Q: What does PET-OMat-S (machine-learned potential) give for Bi4 Ge1 Mg2 Si1 (space group I-4, #82) (at the lattice parameters of Mg2SiGeSb4)?
A: The frequency of the lowest Γ-point optical mode (negative values denote imaginary frequencies) is -26.33 cm-1.

Q: What does DFT (r2SCAN) give for 21R-silicon carbide (uniaxial strain ∥ [1-100]: +3.6%, transverse dimensions constant)?
A: The frequency of the lowest Γ-point optical mode (negative values denote imaginary frequencies) is 127.1 cm-1, the average electronic part of the relative permittivity is 6.710 and the orientationally averaged refractive index in the long-wavelength limit is 2.590.
When unstrained SiC (phase not stated) is measured, the electronic permittivity is 6.7 (approximate) and the refractive index is 2.67 (infrared).

Q: What does PET-OMat-S (machine-learned potential) give for As1 Ca1 Ni4 P2 (space group P4/mmm, #123)?
A: The frequency of the lowest Γ-point optical mode (negative values denote imaginary frequencies) is 104.9 cm-1.

Task: estimate the DFT (PBEsol) result for Ca2Hf3O8 (space group C2/m).
Answer: frequency of the lowest Γ-point optical mode (negative values denote imaginary frequencies) 86.18 cm-1, average electronic part of the relative permittivity 3.903 and orientationally averaged refractive index in the long-wavelength limit 1.976

Task: estimate the MACE-MPA-0 (machine-learned potential) result for B19 VPt (space group Pmma, #51) (-0.8% uniaxial strain parallel to [010]).
Answer: frequency of the lowest Γ-point optical mode (negative values denote imaginary frequencies) 75.94 cm-1

Task: estimate the DFT (PBEsol) result for Ba3Lu4O9 (space group R3) (-0.75% uniaxial strain along [1-100]).
Answer: frequency of the lowest Γ-point optical mode (negative values denote imaginary frequencies) 31.39 cm-1, average electronic part of the relative permittivity 4.407 and orientationally averaged refractive index in the long-wavelength limit 2.099

Task: estimate the BEEF-vdW result for BaAu3Ga2 (space group P6/mmm).
Answer: frequency of the lowest Γ-point optical mode (negative values denote imaginary frequencies) 12.59 cm-1

Q: What does DFT (PBEsol) give for Cd5 Hg3 S8 (space group P3m1, #156) (-3% biaxial strain in (0001), no Poisson relaxation)?
A: The frequency of the lowest Γ-point optical mode (negative values denote imaginary frequencies) is 13.75 cm-1.

Task: estimate the DFT (PBEsol) result for BaCaHgSb2 (space group Cmc21).
Answer: frequency of the lowest Γ-point optical mode (negative values denote imaginary frequencies) 36.66 cm-1

Task: estimate the DFT (PBEsol) result for AgInSe (space group Cmcm).
Answer: frequency of the lowest Γ-point optical mode (negative values denote imaginary frequencies) -37.42 cm-1

Q: What does PET-OMAD-S (machine-learned potential) give for Ag4 Mg2 Sr1 (space group I4/mmm, #139)?
A: The frequency of the lowest Γ-point optical mode (negative values denote imaginary frequencies) is 69.85 cm-1.

Q: What does DFT (PBEsol) give for LiSrZnF6 (space group P312) (+0.75% biaxial strain in the (0001) plane)?
A: The frequency of the lowest Γ-point optical mode (negative values denote imaginary frequencies) is 79.69 cm-1.

Task: estimate the DFT (PBEsol) result for Na2 P1 S4 Tl1 (space group I-42m, #121) (remark: doubtful).
Answer: frequency of the lowest Γ-point optical mode (negative values denote imaginary frequencies) 37.31 cm-1

Task: estimate the DFT (PBEsol) result for Ta2 W7 (space group P-3m1, #164).
Answer: frequency of the lowest Γ-point optical mode (negative values denote imaginary frequencies) 111.0 cm-1, phonon-limited in-plane resistivity ρab at 300 K 4.620 uOhm cm, ρc (phonon-limited, 300 K) 5.168 uOhm cm, EPC constant λ 0.178 and electron MFP at 300 K 23.84 nm

Task: estimate the DFT (PBEsol) result for Cs1 Nb1 Rb2 Se3 Te1 (space group Cm, #8) (+3% uniaxial strain parallel to [010]).
Answer: frequency of the lowest Γ-point optical mode (negative values denote imaginary frequencies) 29.08 cm-1

Q: What does DFT (PBEsol) give for La1 Pd1 Pt4 (space group Cmmm, #65) (at the lattice parameters of LaPdNi4)?
A: The frequency of the lowest Γ-point optical mode (negative values denote imaginary frequencies) is -88.30 cm-1.